Simulation summary

Compound	Space group	System	Method	Remark	Density of states N(E) averaged over approximately EF ± 0.2 eV [states/eV per atom]
BiPdMg2(110) surface	#123	9.3 Å slab	PBEsol	doubtful	0.542
Ag2In3	C2/m	(100) surface, 9.0 Å film	r²SCAN	doubtful	0.368